Calculated properties

compound	space group	system	theory	remark	result
Hf2N	I41/amd	on the lattice of Ti2N	DFT-HSE06	-	average DOS within approximately ±0.2 eV of the Fermi level 0.282 states/eV per atom
NbFePt2	P4/mmm, no. 123	-	DFT-HSE06	-	average DOS within approximately ±0.2 eV of the Fermi level 0.537 states/eV per atom; spin polarization near the Fermi level 17.99 %; maximum site-projected spin moment 3.283 μB
HfTaGaC	P-3m1	-1% biaxial strain in the (11-20) plane	DFT-HSE06	-	average DOS within approximately ±0.2 eV of the Fermi level 0.241 states/eV per atom; energy relative to the unstrained structure 3.636 meV atom⁻¹; ⟨σ_∥⟩ (tension positive) -3.933 GPa
AgPbSeF	P4/nmm, no. 129	-0.5% biaxial strain in the (001) plane	DFT-PBEsol	-	total (electronic + ionic) dielectric constant 62.2
Ga2AlSb3	P31m, no. 157	-	MN15-L	-	calculated direct gap E_g,dir 0.787 eV
Mg4RhPd2Au	R-3m	-2% uniaxial strain along [0001]	r²SCAN+SOC	-	calculated electronic band gap 0.00 eV
Cd5SnS5Te	P3m1, no. 156	-	MACE-MPA-0 (machine-learned potential)	without LO-TO splitting	highest-frequency Γ mode without LO–TO splitting 250 cm⁻¹
L12 TaRh3	-	-2.4% uniaxial strain along [001]	DFT (LDA)	-	lowest q = 0 optical phonon frequency ν_opt (minus sign if imaginary) 132.3 cm⁻¹
Zr3GeSn2	P3m1	-	DFT-r2SCAN	-	lowest q = 0 optical phonon frequency ν_opt (minus sign if imaginary) 14.43 cm⁻¹
ZrPt2Zn	Fm-3m, no. 225	-	DFT-r2SCAN	-	average DOS within approximately ±0.2 eV of the Fermi level 0.470 states/eV per atom; average Fermi velocity 7.328 10⁵ m/s; intraband plasma frequency ω_p (isotropic average) 6.178 eV; orientationally averaged ρλ figure of merit 9.477 10⁻¹⁶ Ω m²
PbSnSe2	P4/mmm, no. 123	-0.8% biaxial strain in the (001) plane	DFT-PBEsol	-	energy relative to the unstrained structure 1.744 meV atom⁻¹; ⟨σ_∥⟩ (tension positive) -1.262 GPa
ordered Sn0.5Ge2.5C	Cmm2, no. 35	-	DFT-PBEsol	-	average DOS within approximately ±0.2 eV of the Fermi level 0.210 states/eV per atom
LaBi2O4Br	P4/mmm	-1.6% uniaxial strain along [100]	r²SCAN+D3(BJ)-ATM	without LO-TO splitting	highest-frequency Γ mode without LO–TO splitting 520 cm⁻¹
NiNbVO6	P1, no. 1	-	BEEF-vdW	-	net spin moment 0.22 Bohr magnetons per atom
CrB-type YGe	Cmcm	-	SG4	-	average DOS within approximately ±0.4 eV of the Fermi level 0.509 states/eV per atom
sodium tetrachlorozincate	Cmmm, no. 65	-	DFT-r2SCAN	-	total (electronic + ionic) dielectric constant 7.0